The band of the rock of CH3 bonded to N (mixed with the rock of CH3 bonded to C; the lower in wavenumber of 2 such; 4 modes per cell) at the reacting site before the step O-H* + O-Hf(NEtMe)3* → (O)2Hf(NEtMe)2* + HNEtMe (earlier: Hf(NEtMe)4 binds at O-H and loses NEtMe as HNEtMe) on OH-terminated amorphous SiO2 (4.1 OH nm⁻²) (lateral cell size 1.5 nm²) was studied in DFT (PBEsol) (remark: such values missed their lab check in r2SCAN+rVV10; one small patch, and a learned potential made the glass), where its intensity-weighted centroid of the harmonic frequencies equals 1075 cm^-1.